DFT results

PET-OMat-S (machine-learned potential) predicts that hexagonal AlSH [P-6m2] has a formation energy of -0.12 eV atom⁻¹. PET-OMAD-S (machine-learned potential) predicts that tetragonal Zr<sub>2</sub>TiCu [P4/mmm] (remark: without LO-TO splitting) has a top zone-centre optical mode of 228 cm^-1.